Computed values

## CMo2Si(11-20) slab in P-6m2, slab thickness = 4.4 Å
r²SCAN+SOC results
computed band gap: 0.00 eV

## ordered NbAs0.5P0.5(010) slab in Imm2, slab thickness = 10.2 Å
rMS-RPBEl results
computed band gap: 0.00 eV

## CMo2Pt in P-3m1
HSE12s results
computed band gap: 0.00 eV

## Ag2AlHgSc4 in C2/m
HSE12 results
computed band gap: 0.00 eV

## HfSeH2 in R-3m
HSE06+D3 results
computed band gap: 1.27 eV

## Co3Pt(100) slab in I4/mmm, slab thickness = 3.6 Å
HSEsol results
computed band gap: 0.00 eV

## Cu3Ni2Y2(100) slab in C2/m, slab thickness = 4.4 Å
HSE06 results
computed band gap: 0.00 eV

## As5Cu6Sr2(101) slab in I4/mmm, slab thickness = 4.1 Å
PBEsol results
computed band gap: 0.00 eV

## CrB-type niobium monoboride(100) slab in Cmcm, slab thickness = 4.9 Å
r²SCAN+D3(BJ)-ATM results
computed band gap: 0.00 eV
expt.: bulk NbB (B_f, Cmcm): band gap = 0 eV (a metal, no gap)

## InPt2Sc, slab cut parallel to the (110) plane, ≈9 Å thick, In → Mg substitution at the outermost In sites
MS0 results
computed band gap: 0.00 eV

## Cu2MnNi in I-4m2
OFR2 results
computed band gap: 0.00 eV

## BiLaY(100) slab in P4/nmm, slab thickness = 9.2 Å
HISS results
computed band gap: 0.00 eV

## Au2Mg4Sn in R-3m
HSE06 results
computed band gap: 0.00 eV

## AuLa2Si2Zn in P-6m2
r²SCAN+SOC results
computed band gap: 0.00 eV

## Al4CoRh5(110) slab in P4/mmm, slab thickness = 6.3 Å
HSE06 results
computed band gap: 0.00 eV

## ordered Si0.5Sn0.5(001) slab in Fmmm, 11.0 Å film with H-terminated surfaces
r2SCAN results
computed band gap: 0.19 eV